Sr2ZrSnO6 (space group #87) | HSE03 | computed electronic band gap: 5.3 eV
ordered Hf0.25Ti0.75Si (space group #6), +2.4% strain along the [001] axis, no transverse cell relaxation | r²SCAN | computed electronic band gap: 0.0 eV
ZnPtP2 (space group R3m) | PET-OMat-S (machine-learned potential) (remark: without LO-TO splitting) | ω_max(Γ): 329 1/cm
ordered Ta0.125Nb0.875C (space group #10) | GGA-PBEsol | shortest Nb–neighbor distance in the first coordination shell: 2.221 angstrom | distance from niobium to the furthest atom in its first coordination sphere: 2.231 angstrom
Sb3B5As8 (space group #6) | PET-MAD-S 1.6 (machine-learned potential) | bulk modulus B: 29 GPa
Pb3SSe2 (space group P-3m1) | HSE06@PBE | computed E_g^dir: 0.574 eV
CoNi2Al3 (space group #123), +6.75% [100]/[001] shear strain | PBE+rVV10L | electronic DOS in a window of about ±0.2 eV centered on the Fermi energy: 0.500 states/eV per atom | elastic strain energy: 21.93 meV per atom | shearing stress: 8.710 GPa
SnS2, freestanding sheet | GGA-PBE | VBM depth below vacuum: 6.8 eV
TiTaNb2 (space group #47) | GGA-PBEsol | volume per atom: 17 Å³/atom
LaTa3O9 (space group #12), ε_[001] = +0.8%, uniaxial | GGA-PBEsol | elastic strain energy: 0.466 meV per atom | stress along the uniaxial loading direction (positive for tension): 1.459 GPa
In2TeS (space group Fmmm), -1.6% uniaxial strain along [001] | r²SCAN | elastic strain energy: 0.833 meV per atom | stress along the uniaxial loading direction (positive for tension): -0.544 GPa
CaCN2 (space group #166), biaxially strained by +1% in the (0001) plane | GGA-PBEsol | minimum optical phonon frequency ω_min at the Γ point (imaginary modes negative): 245.1 1/cm | ε_∞ (isotropic average): 3.417 | mean long-wavelength refractive index: 1.848